Simulation summary

- sandwich of non-crystalline SiO2 between molybdenum (110) slabs enriched in oxygen by 1.8 atoms per nm², Mo atom (bonded to 2 O at 2.18 to 2.38 Å and 9 Mo at 2.59 to 3.23 Å; in the electrode's outer plane) in a stack: LAK ΔSCF on r2SCAN geometries (remark: atoms' shifts narrowly missed their lab check; one small model of the interface; the stack has a lower, rebuilt form) Mo 3d5/2 binding energy relative to the Fermi level, calibrated to one measured line 228.40 eV, Mo 3d core-level shift relative to the mean binding energy inside the electrode 0.28 eV
- clean Mo(110), surface Mo atom (bonded to 10 Mo, and to S of the adsorbate; 0.1 Å above the adsorbate-free surface's top heavy atom; one of 2 alike) beside intact adsorbed MeSH, adsorbed at a surface density of 0.89 × 10¹⁴ per cm²: PBEsol ΔSCF on r2SCAN+rVV10 geometries (remark: its lab check passed, but had no case like this; at best metastable, as a reacted form is lower) Mo 3d5/2 binding energy (referenced to the Fermi level, calibrated to one measured line) 227.71 eV, Mo 3d5/2 binding energy shift relative to the substrate peak -0.18 eV
- hydroxylated m-ZrO2(-111) at a bridging OH coverage of 4.5 nm⁻², Mo atom (bonded to 2 O and 2 Cl, and to 2 O of the surface) of intact adsorbed MoO2Cl2, adsorbed at a surface density of 0.75 × 10¹⁴ per cm²: PBEsol ΔSCF on r2SCAN+rVV10 geometries (remark: its lab check passed, but had no case like this; its calibration, in a metal, may not carry over; a bond of the surface opens; less sure, as electrons probably drifted into a level that the hole pulls down; functionals disagree widely; less sure for a transition metal in a compound) Mo 3d5/2 binding energy (referenced to the vacuum level of the adsorbate-free surface, calibrated to one measured line) 236.87 eV
- clean Pd(111), Mo atom (in ClMoO2; bonded to 2 O and Cl, and to 2 Pd of the surface) of the adsorbed product of the step MoO2Cl2 → MoO2Cl* + Cl*, adsorbed at a surface density of 0.95 × 10¹⁴ per cm²: r2SCAN ΔSCF on r2SCAN+rVV10 geometries (remark: its lab check passed, but had no case like this; its calibration, in a metal, may not carry over; the product may have lower forms; less sure for a transition metal in a compound) Mo 3d5/2 binding energy (referenced to the Fermi level, calibrated to one measured line) 229.81 eV
- sandwich of non-crystalline Al2O3 between molybdenum (110) slabs enriched in oxygen by 6.2 atoms per nm², Mo atom (bonded to 9 Mo at 2.59 to 3.14 Å; in the electrode's outer plane) in a stack: LAK ΔSCF on r2SCAN geometries (remark: atoms' shifts narrowly missed their lab check; one small model of the interface; the stack has a lower, rebuilt form) Mo 3d5/2 binding energy relative to the Fermi level, calibrated to one measured line 227.87 eV, Mo 3d core-level shift relative to the mean binding energy inside the electrode -0.25 eV
- clean RuAl(110) surface, Mo atom (in C5MoO5; bonded to 5 C and O, and to 2 Al of the surface) of reacted Mo(CO)6 (split into C5MoO5 (on Al and Ru) and CO (on Al and Ru)), adsorbed at a surface density of 1.00 × 10¹⁴ per cm²: PBEsol ΔSCF on r2SCAN+rVV10 geometries (remark: its lab check passed, but had no case like this; its calibration, in a metal, may not carry over; other products may be lower; less sure for a transition metal in a compound) Mo 3d5/2 binding energy (referenced to the Fermi level, calibrated to one measured line) 227.48 eV
- α-cristobalite SiO2(101) with 4.9 single silanols per nm², Mo atom (in Cl2H2MoO2; bonded to 2 O and 2 Cl, and to O of the surface) of the adsorbed product of the step O-MoCl3(OH)* + H2O → O-MoCl2(OH)2* + HCl (earlier: MoCl5 binds at O-H and loses Cl as HCl, then H2O replaces the grafted group's Cl with OH, releasing HCl), coverage 0.61 per nm²: r2SCAN ΔSCF on r2SCAN+rVV10 geometries (remark: its lab check passed, but had no case like this; its calibration, in a metal, may not carry over; the product may have lower forms; about the mean of a spin-split line; functionals disagree widely; less sure for a transition metal in a compound) Mo 3d5/2 binding energy (referenced to the vacuum level of the adsorbate-free surface, calibrated to one measured line) 238.48 eV
- clean C54-TiSi2(001), Mo atom (in F4Mo; bonded to 4 F, and to 2 Si of the surface) of reacted MoF6 (split into F4Mo (on Si and Ti) and 2 × F (on Ti)), adsorbed at a surface density of 0.64 × 10¹⁴ per cm²: PBEsol ΔSCF on r2SCAN+rVV10 geometries (remark: its lab check passed, but had no case like this; the thin slab distorts; the surface is metastable, as it has a lower form; its calibration, in a metal, may not carry over; other products may be lower; less sure for a transition metal in a compound) Mo 3d5/2 binding energy (referenced to the Fermi level, calibrated to one measured line) 229.01 eV
- hydroxylated bixbyite Y2O3(111) surface with 3.1 bridging OH groups per nm², Mo atom (in ClMoO2; bonded to 2 O and Cl, and to O of the surface) of the adsorbed product of the step O-H* + MoO2Cl2 → O-MoO2Cl* + HCl, adsorbed at a surface density of 0.52 × 10¹⁴ per cm²: r2SCAN ΔSCF on r2SCAN+rVV10 geometries (remark: its lab check passed, but had no case like this; its calibration, in a metal, may not carry over; the product may have lower forms; less sure, as electrons probably drifted into a level that the hole pulls down; functionals disagree widely; less sure for a transition metal in a compound) Mo 3d5/2 binding energy (referenced to the vacuum level of the adsorbate-free surface, calibrated to one measured line) 236.87 eV
- clean W(110), Mo atom (in ClMo; bonded to Cl, and to 4 W of the surface) of the adsorbed product of the step MoCl3* → MoCl2* + Cl* (earlier: MoCl5 dissociates at its bond to Cl, then the fragment gives Cl to the face), adsorbed at a surface density of 0.88 × 10¹⁴ per cm²: PBEsol ΔSCF on r2SCAN+rVV10 geometries (remark: its lab check passed, but had no case like this; one Cl had left the Mo atom beforehand, which the equation doesn't show; its calibration, in a metal, may not carry over; the product may have lower forms; less sure for a transition metal in a compound) Mo 3d5/2 binding energy (referenced to the Fermi level, calibrated to one measured line) 227.20 eV
- clean Ru(0001), Mo atom (in Cl2MoO; bonded to O and 2 Cl, and to 2 Ru of the surface) of the adsorbed product of the step MoO2Cl2 → MoOCl2* + O*, adsorbed at a surface density of 0.99 × 10¹⁴ per cm²: PBEsol ΔSCF on r2SCAN+rVV10 geometries (remark: its lab check passed, but had no case like this; its calibration, in a metal, may not carry over; the product may have lower forms; less sure for a transition metal in a compound) Mo 3d5/2 binding energy (referenced to the Fermi level, calibrated to one measured line) 228.88 eV
- clean Al(111), Mo atom (in Cl3Mo; bonded to 3 Cl, and to 7 Al of the surface) of the adsorbed product of the step MoCl4* → MoCl3* + Cl* (earlier: MoCl5 dissociates at its bond to Cl), adsorbed at a surface density of 0.91 × 10¹⁴ per cm²: PBEsol ΔSCF on r2SCAN+rVV10 geometries (remark: its lab check passed, but had no case like this; its calibration, in a metal, may not carry over; the product may have lower forms; less sure for a transition metal in a compound) Mo 3d5/2 binding energy (referenced to the Fermi level, calibrated to one measured line) 227.33 eV